a bilayer of HfSSe (S-Hf-Se from the bottom) on ZrS2 sliding from AbC AcB to AbC BaC stacking, sites lettered from the bottom, anions in capitals, strained to a common lattice by optB86b-vdW (remark: not checked against measurements) → lattice constant 3.662 Å, change in the electrostatic potential step (vacuum above minus below) -71.4 mV, switchable 2D polarization (half the magnitude of the change in the vertical dipole per area) 0.316 pC/m
a bilayer of ZrSSe (Se-Zr-S from the bottom) on ZrSe2 sliding from AbC AbC to AbC BcA stacking, sites lettered from the bottom, anions in capitals, strained to a common lattice by r2SCAN+rVV10 (remark: not checked against measurements) → lattice constant 3.761 Å, biaxial strain of the ZrSe2 layer -0.80 %, biaxial strain of the ZrSSe (Se-Zr-S from the bottom) layer 0.75 %, magnitude of the electrostatic potential step across a lone ZrSSe layer on this lattice 0.086 V, change in the electrostatic potential step (vacuum above minus below) -0.3 mV, switchable 2D polarization (half the magnitude of the change in the vertical dipole per area) 0.001 pC/m
bilayer of H-WSeTe (Se-W-Te from the bottom) sliding from AbA BaB to AbA CbC stacking, stacking listed bottom to top, anions in uppercase by rev-vdW-DF2 (remark: not checked against measurements) → lattice constant (fixed at the lone layer's) 3.414 Å, change in the electrostatic potential step (vacuum above minus below) -49.4 mV, switchable 2D polarization (half the magnitude of the change in the vertical dipole per area) 0.219 pC/m
1L AgGaP₂S₆ (CuInP₂S₆ prototype), energy-minimized from a polar starting model by PBEsol (remark: not checked against measurements; it has no polar well) → lattice constant 6.006 Å, thickness between its outer atomic planes 3.26 Å, electrostatic potential step (vacuum above minus below) 0.000 V
a 5-layer stack of InSe in AbbA BccB CaaC BccB CaaC stacking, sites lettered from the bottom, anions in capitals by r2SCAN+rVV10 → lattice constant (fixed at the lone layer's) 4.005 Å
parallel bilayer of Bi2Te3 sliding from AbCaB CaBcA to AbCaB AbCaB stacking, stacking listed bottom to top, anions in uppercase by optB86b-vdW (remark: not checked against measurements) → lattice constant (fixed at the lone layer's) 4.367 Å
a bilayer of boron phosphide on WSSe (S-W-Se from the bottom) sliding from AbA Bc to AbA Ca stacking, sites lettered from the bottom, anions in capitals, strained to a common lattice by rev-vdW-DF2 (remark: not checked against measurements) → lattice constant 3.221 Å
parallel bilayer of H-WTe2 on ZrS2 sliding from AbC AbA to AbC BcB stacking, stacking order: bottom → top, anions: uppercase, in-plane lattices: strained to match by optB86b-vdW (remark: not checked against measurements) → lattice constant 3.585 Å
a bilayer of GaSe-type GaInS2 (S-In-Ga-S from the bottom) on SnSe2 sliding from AbC AbbA to AbC BccB stacking, sites lettered from the bottom, anions in capitals, strained to a common lattice by rev-vdW-DF2 (remark: not checked against measurements) → lattice constant 3.783 Å, change in the electrostatic potential step (vacuum above minus below) 5.2 mV, switchable 2D polarization (half the magnitude of the change in the vertical dipole per area) 0.023 pC/m
antiparallel bilayer of CdI2-type ZnBr2 on PtSe2 sliding from AbC AcB to AbC BaC stacking, stacking order: bottom → top, anions: uppercase, in-plane lattices: strained to match by optB86b-vdW (remark: not checked against measurements) → lattice constant 3.719 Å, change in the electrostatic potential step (vacuum above minus below) -94.6 mV, switchable 2D polarization (half the magnitude of the change in the vertical dipole per area) 0.419 pC/m
a bilayer of PtSSe (S-Pt-Se from the bottom) on PtS2 sliding from AbC AbC to AbC BcA stacking, sites lettered from the bottom, anions in capitals, strained to a common lattice by optB86b-vdW (remark: not checked against measurements) → lattice constant 3.582 Å, change in the electrostatic potential step (vacuum above minus below) 19.9 mV, switchable 2D polarization (half the magnitude of the change in the vertical dipole per area) 0.088 pC/m
a parallel bilayer of MoSi2N4 sliding from AbBcBbA BcCaCcB to AbBcBbA CaAbAaC stacking, under a vertical pressure of 1 GPa, sites lettered from the bottom, anions in capitals by LDA (remark: not checked against measurements) → lattice constant (fixed at the lone layer's) 2.878 Å, change in the electrostatic potential step (vacuum above minus below) -356.7 mV, switchable 2D polarization (half the magnitude of the change in the vertical dipole per area) 1.579 pC/m, sliding barrier 14.04 meV per unit cell, sliding barrier per area 1.956 meV/Å², peak interlayer shear stress 591 MPa